First-principles data

crystal & system & method & remark & result \\
\hline
SiMe3(NHSiMe3) adsorbed on dried amorphous SiO2, with strained, exposed Si and 1.4 free OH per nm² & adsorbed without dissociation, 0.69/nm² & rev-vdW-DF2//r2SCAN+rVV10 & the same calculation in r2SCAN+rVV10 missed its lab check; one small patch, and a learned potential made the glass; the surface is metastable, as it has a lower form & ΔE$_{ads}$ (negative means binding) -1.61 eV \\
AlCl3 adsorbed on AlN(10-10), with one NH2 on each top Al and one H on each top N & coverage 1.08 per nm², intact & rev-vdW-DF2//r2SCAN+rVV10 & not checked against measurements; counts from the monomer, though the vapour can be largely dimers & ΔE$_{ads}$ (negative means binding) -2.17 eV \\
1,2,4-triazole adsorbed on Si0.5Ge0.5(100)-(2×1), with one H on each dimer atom & coverage 0.82 per nm², intact & rev-vdW-DF2//r2SCAN+rVV10 & not checked against measurements; one random arrangement of the alloy & ΔE$_{ads}$ (negative means binding) -0.28 eV \\
CoCp(CO)2 adsorbed on Ge(100)-(2×1), with one Cl on each dimer atom & adsorbed without dissociation, 0.78/nm² & RPBE-D3//r2SCAN+rVV10 & not checked against measurements & ΔE$_{ads}$ (negative means binding) -0.42 eV \\
aniline adsorbed on aminated monoclinic HfO2(001), with 3.8 bridging NH2 and 3.8 bridging OH per nm² & adsorbed without dissociation, 0.95/nm² & rev-vdW-DF2//r2SCAN+rVV10 & not checked against measurements; the surface is metastable, as it has a lower form & ΔE$_{ads}$ (negative means binding) -0.82 eV \\
SiMe3(OH) adsorbed on hydroxylated monoclinic ZrO2(-111), with 4.5 bridging OH per nm² & adsorbed without dissociation, 0.75/nm² & rev-vdW-DF2//r2SCAN+rVV10 & not checked against measurements; at best metastable, as a reacted form is lower in r2SCAN+rVV10; a bond of the surface opens & ΔE$_{ads}$ (negative means binding) -1.28 eV \\
SF$_{6}$ on a Si(100)-(2×1) slab whose dimers each hold one NH$_{2}$ and one H, with all NH$_{2}$ on the same side of the row & adsorbed without dissociation, 0.85/nm² & RPBE-D3//r2SCAN+rVV10 & not checked against measurements; at best metastable, as a reacted form is lower in r2SCAN+rVV10 & ΔE$_{ads}$ (negative means binding) -0.18 eV \\
(2,4-dimethylpentadienyl)(ethylcyclopentadienyl)ruthenium adsorbed on bare Cu2O(111) & adsorbed without dissociation, 0.81/nm² & RPBE-D3//r2SCAN+rVV10 & not checked against measurements; the surface is metastable, as it has a lower form & ΔE$_{ads}$ (negative means binding) -2.06 eV \\
tBuNHNH2 adsorbed on hydroxylated α-Al2O3(0001), with 15.3 bridging OH per nm² & adsorbed without dissociation, 0.73/nm² & r2SCAN+rVV10 & not checked against measurements & ΔE$_{ads}$ (negative means binding) -0.91 eV \\
MoO2Cl2 adsorbed on hydroxylated bixbyite Y2O3(111), with 3.1 bridging OH per nm² & coverage 0.52 per nm², intact & rev-vdW-DF2//r2SCAN+rVV10 & not checked against measurements; at best metastable, as a reacted form is lower in r2SCAN+rVV10 & ΔE$_{ads}$ (negative means binding) -2.61 eV \\
CH$_{2}$CHOH/Pt(111) & - & RPBE//rev-vdW-DF2 & the same calculation in rev-vdW-DF2 missed its lab check & binding energy to the surface (negative if bound) -0.59 eV; ΔE$_{f}$ (vs. CH$_{4}$(g), H$_{2}$O(g), H$_{2}$(g)) 2.57 eV \\
N$_{2}$H$_{4}$ on 4H-SiC(0001) terminated by one H atom per surface Si atom & adsorbed without dissociation, 1.02/nm² & RPBE-D3//r2SCAN+rVV10 & not checked against measurements & ΔE$_{ads}$ (negative means binding) -0.20 eV \\
BuSH adsorbed on bare Rh(111) & adsorbed without dissociation, 1.01/nm² & vdW-DF2 & the same calculation in r2SCAN+rVV10 missed its lab check; at best metastable, as a reacted form is lower in r2SCAN+rVV10 & ΔE$_{ads}$ (negative means binding) -0.91 eV \\
MoF6 adsorbed on bare Ir(111) & coverage 0.98 per nm², intact & r2SCAN+rVV10 & this method missed its lab check; partly dissociated, with a bond stretched by over 18% & ΔE$_{ads}$ (negative means binding) -0.99 eV \\
Ta(110) with adsorbed WF$_{6}$ and no other surface species or termination layer & adsorbed without dissociation, 0.81/nm² & vdW-DF2 & the same calculation in r2SCAN+rVV10 missed its lab check; at best metastable, as a reacted form is lower in r2SCAN+rVV10 & ΔE$_{ads}$ (negative means binding) -1.76 eV \\
HF on free-standing single-layer h-BN & adsorbed without dissociation, 0.74/nm² & ωB97M-V//r2SCAN+rVV10 & not checked against measurements & ΔE$_{ads}$ (negative means binding) -0.19 eV \\
Hhfac adsorbed on Al-terminated θ-CuAl2(001) & Hhfac: hexafluoroacetylacetone (enol) & r2SCAN+rVV10//rev-vdW-DF2 & the same calculation in rev-vdW-DF2 missed its lab check & binding energy to the surface (negative if bound) -3.26 eV; formation energy w.r.t. H$_{2}$O(g) + CH$_{4}$(g) + HF(g) + H$_{2}$(g) 7.30 eV \\
HBr on an isolated monolayer of MoS$_{2}$ & adsorbed without dissociation, 0.72/nm² & HSE06-D3//r2SCAN+rVV10 & not checked against measurements & ΔE$_{ads}$ (negative means binding) -0.28 eV \\
H$_{2}$O(ads) on CoSi$_{2}$(110) with Co/Si termination & - & RPBE//rev-vdW-DF2 & the same calculation in rev-vdW-DF2 missed its lab check & binding energy to the surface (negative if bound) -0.19 eV \\
Ru(dmbd)(CO)3 adsorbed on Ru(0001) precovered with 3.8 NH per nm² & 1.59 nm² cell, dmbd: 2,3-dimethylbutadiene & rev-vdW-DF2 & this method missed its lab check on clean surfaces & binding energy to the surface (negative if bound) -3.13 eV \\
HfCp2Cl2 adsorbed on bare RuO2(110) & adsorbed without dissociation, 0.85/nm² & vdW-DF2 & the same calculation in r2SCAN+rVV10 missed its lab check; at best metastable, as a reacted form is lower in r2SCAN+rVV10 & ΔE$_{ads}$ (negative means binding) -1.71 eV \\
atomic N adsorbed on bare NiSi(010), in the setting Pnma, whose b is the shortest axis & coverage 0.89 per nm² & vdW-DF2 & not checked against measurements; the thin slab distorts; the surface is metastable, as it has a lower form & ΔE$_{ads}$ (negative means binding) -5.80 eV; E$_{ads}$ (vs. ½ N$_{2}$) -0.68 eV \\
trimethylgallium (TMGa) on clean Al(111) & adsorbed without dissociation, 0.91/nm² & vdW-DF2 & the same calculation in r2SCAN+rVV10 missed its lab check; at best metastable, as a reacted form is lower in r2SCAN+rVV10 & ΔE$_{ads}$ (negative means binding) -0.47 eV \\
HCN* on Si-terminated NbSi$_{2}$(10-12) & - & r2SCAN+rVV10//rev-vdW-DF2 & the same calculation in rev-vdW-DF2 missed its lab check & binding energy to the surface (negative if bound) -2.31 eV; ΔE$_{f}$ (vs. CH$_{4}$(g), NH$_{3}$(g), H$_{2}$(g)) 1.28 eV \\
AlF$_{3}$ adsorbed on the Al-terminated (110) surface of γ-TiAl & - & r2SCAN+rVV10//rev-vdW-DF2 & the same calculation in rev-vdW-DF2 missed its lab check; the slab's lower magnetic state isn't used & binding energy to the surface (negative if bound) -2.48 eV; formation energy referenced to solid Al and gas-phase HF and H$_{2}$ -6.27 eV \\
SiH2Br2 adsorbed on Si-terminated hexagonal MoSi2(10-11) & - & rev-vdW-DF2 & this method missed its lab check & binding energy to the surface (negative if bound) -0.49 eV; ΔE$_{f}$ (vs. HBr(g), SiH$_{4}$(g), H$_{2}$(g)) -2.01 eV \\
H$_{2}$/a-InGaZnO$_{4}$, clean amorphous surface & adsorbed without dissociation, 0.86/nm² & rev-vdW-DF2//r2SCAN+rVV10 & not checked against measurements; one small patch, and a learned potential made the glass & ΔE$_{ads}$ (negative means binding) -0.15 eV \\
Ru(acac)3 adsorbed on β-Si3N4(0001) with 6.0 NH2 and 6.0 NH per nm² & coverage 0.67 per nm², intact & RPBE-D3//r2SCAN+rVV10 & not checked against measurements & ΔE$_{ads}$ (negative means binding) -1.01 eV \\
chd adsorbed on N/Ti-terminated TiN(100) & chd: 1,3-cyclohexadiene & r2SCAN+rVV10//rev-vdW-DF2 & the same calculation in rev-vdW-DF2 missed its lab check & binding energy to the surface (negative if bound) -0.99 eV; ΔE$_{form}$ (ref. CH$_{4}$(g) and H$_{2}$(g)) 6.41 eV \\
cyclo[CH(CH3)CH2CH2CH2CH2] adsorbed on Hf/N-terminated HfN(100) & - & rev-vdW-DF2 & this method missed its lab check; the program warned about an electronic state & binding energy to the surface (negative if bound) -0.57 eV; ΔE$_{form}$ (ref. CH$_{4}$(g) and H$_{2}$(g)) 3.43 eV \\